We ran r2SCAN meta-GGA on Mo7VBa24O48 [P1] and found that its shear modulus is 38 GPa and its Young's modulus is 101 GPa. We ran r2SCAN meta-GGA on Al8Mn5 [I-43m] and found that its shear modulus is 72 GPa and its Young's modulus is 175 GPa. When V2Sb [Pmmn] is calculated with r2SCAN meta-GGA, the shear modulus is 45 GPa and the Young's modulus is 115 GPa. We ran r²SCAN+U on CoNa2P2O7 [P-421m] and found that its shear modulus is 17 GPa and its Young's modulus is 45 GPa. When beta-TeO2 [Pbca] is calculated with r²SCAN+D4, the shear modulus is 19 GPa and the Young's modulus is 48 GPa. In the lab, TeO2 (P41212) shows a Young's modulus of 45 GPa. In the lab, TeO2 (paratellurite, P41212) shows a shear modulus of 20.4 GPa (298 K, isotropic average). When Ca2Ni21B6 [Fm-3m] is calculated with r2SCAN meta-GGA, the shear modulus is 83 GPa and the Young's modulus is 218 GPa. When Cu4ErP2 [P42/mnm] is calculated with r2SCAN meta-GGA, the shear modulus is 62 GPa and the Young's modulus is 160 GPa. We ran r2SCAN meta-GGA on CuWTi [P4/nmm] and found that its shear modulus is 90 GPa and its Young's modulus is 234 GPa. We ran r2SCAN meta-GGA on MoTiGe [Pnma] and found that its shear modulus is 97 GPa and its Young's modulus is 247 GPa. When OsSn7Ag16Se16S8 [Pm] is calculated with r²SCAN+rVV10, the shear modulus is 11 GPa and the Young's modulus is 30 GPa. We ran r²SCAN+U on WCa2O5 [P21/c] and found that its shear modulus is 63 GPa and its Young's modulus is 161 GPa. We ran r2SCAN meta-GGA on TcTi15Pb16O48 [I4mm] and found that its shear modulus is 45 GPa and its Young's modulus is 114 GPa. When Cu3Ca2 [Cmce] is calculated with r2SCAN meta-GGA, the shear modulus is 23 GPa and the Young's modulus is 62 GPa. When NiSc3 [Pnma] is calculated with r2SCAN meta-GGA, the shear modulus is 26 GPa and the Young's modulus is 70 GPa. When AlB2-type HfB2 [P6/mmm] is calculated with r2SCAN meta-GGA, the shear modulus is 252 GPa and the Young's modulus is 570 GPa. When it is measured, the shear modulus is 228 GPa and the Young's modulus is 480 GPa (hexagonal). We ran r²SCAN+U+rVV10 on Mg4NiO6H2 [P-3] and found that its shear modulus is 69 GPa and its Young's modulus is 166 GPa. When Al9Mn3Ge [P63/mmc] is calculated with r2SCAN meta-GGA, the shear modulus is 63 GPa and the Young's modulus is 157 GPa. We ran r2SCAN meta-GGA on Mo3TiAs4 [Pm] and found that its shear modulus is 86 GPa and its Young's modulus is 219 GPa. When MoTiN2 [P63/mmc] is calculated with r2SCAN meta-GGA, the shear modulus is 138 GPa and the Young's modulus is 363 GPa. We ran r2SCAN meta-GGA on WInO2 [R-3m] and found that its shear modulus is 44 GPa and its Young's modulus is 116 GPa. We ran r²SCAN+rVV10 on ordered Ga0.5Al0.5N [Pna21] and found that its shear modulus is 122 GPa and its Young's modulus is 306 GPa. We ran r2SCAN meta-GGA on Nb2Si [I4/mcm] and found that its shear modulus is 107 GPa and its Young's modulus is 274 GPa. We ran r²SCAN+U on beta-Mo3Gd2O12 [P-421m] and found that its shear modulus is 31 GPa and its Young's modulus is 79 GPa. When ordered Hf0.25Zr0.75C [Pm-3m] is calculated with r2SCAN meta-GGA, the shear modulus is 177 GPa and the Young's modulus is 425 GPa.